Simulation summary

crystal; space group; case; theory; remark; result
zircon-type lanthanum vanadate; -; -; r2SCAN; -; "mean phonon frequency (La) 137 cm-1; mean phonon frequency (V) 425 cm-1; mean phonon frequency (O) 411 cm-1"
Ag2Nb4O11; R3c, no. 161; -; r2SCAN; -; highest polar longitudinal frequency 868 cm-1
FeOPdTe; P4/nmm, no. 129; at 300 K; r2SCAN; -; "frequency below which heat is carried (50%) 71 cm-1; frequency below which heat is carried (90%) 259 cm-1"
beta-Al2Ca3N4; -; electrons; HSE06 with spin–orbit coupling; -; "Seebeck coefficient at 600 K (doping 1e+18 per cm³) -612 μV/K; Seebeck coefficient at 600 K (doping 1e+19 per cm³) -415 μV/K; Seebeck coefficient at 600 K (doping 1e+20 per cm³) -222 μV/K; Seebeck coefficient at 600 K (doping 1e+21 per cm³) -78 μV/K"
HfNb3O24P6; R3, no. 146; -; r2SCAN; "has imaginary modes; without LO-TO splitting"; highest zone-center phonon 1258 cm-1
Cd2HgMgSe4; I-42m, no. 121; -; r²SCAN and r²SCAN+rVV10; signs depend on the cell's orientation; "Pockels coefficient (r63) -7.22 pm/V; Pockels coefficient (r41) -5.29 pm/V"
La3Sc5O12; Ia-3d; -; r2SCAN; -; "rms displacement along one axis at 0 K (La) 0.033 Å; rms displacement along one axis at 0 K (Sc) 0.041 Å; rms displacement along one axis at 0 K (O) 0.058 Å"
KNaO6V2; C2/c, no. 15; -; r2SCAN; -; static dielectric constant 7
TiP-type ZrAs; P63/mmc; -; r2SCAN; -; phonon energy below which half of the resistivity at 77 K lies 17 meV
S3Sc4; Cmmm, no. 65; -; r2SCAN; -; "vibrational free energy (50 K) 44 meV/atom; vibrational free energy (100 K) 42 meV/atom; vibrational free energy (200 K) 29 meV/atom; vibrational free energy (298 K) 7 meV/atom; vibrational free energy (600 K) -101 meV/atom; vibrational free energy (1000 K) -303 meV/atom"
O6Pt3Zn; Cmmm, no. 65; at 600 K; r2SCAN; -; "median free path (heat carriers) 46 nm; median speed (heat carriers) 2.9 km/s; median lifetime (heat carriers) 12 ps"
F2GeO; Pnna, no. 52; -; r²SCAN and r²SCAN+rVV10; -; highest polar longitudinal frequency 916 cm-1
BiGaO6Te; P312, no. 149; holes; r²SCAN with spin–orbit coupling; -; "highest power factor over relaxation time (300 K) 6.5 ×10¹⁰ W/(m K² s); highest power factor over relaxation time (600 K) 26 ×10¹⁰ W/(m K² s); highest power factor over relaxation time (900 K) 51 ×10¹⁰ W/(m K² s)"
LaNaPb2S4; I4/mmm, no. 139; at 300 K; r²SCAN+rVV10; -; "lattice thermal conductivity (a) 2.4 W/(m K); lattice thermal conductivity (b) 2.4 W/(m K); lattice thermal conductivity (c) 2.0 W/(m K)"
Ag5Ba2LaS6; C2/m, no. 12; electrons; r²SCAN with spin–orbit coupling; -; "Seebeck coefficient at 900 K (doping 1e+18 per cm³) -608 μV/K; Seebeck coefficient at 900 K (doping 1e+19 per cm³) -410 μV/K; Seebeck coefficient at 900 K (doping 1e+20 per cm³) -216 μV/K; Seebeck coefficient at 900 K (doping 1e+21 per cm³) -57 μV/K"
CaInNbO5; C2/c, no. 15; -; r2SCAN; "has imaginary modes; without LO-TO splitting"; highest zone-center phonon 857 cm-1